First-principles data

compound & symmetry & case & method & result \\
\hline
CSe & Pnma & - & r²SCAN+D3(BJ) & volume 27 Å³ per atom \\
4H-silver & P6_3/mmc & -1% uniaxial strain along [0001] & mBEEF & density of states within about 0.2 eV of the Fermi level 0.267 states/eV per atom; mean Fermi velocity 14.25 10⁵ m/s \\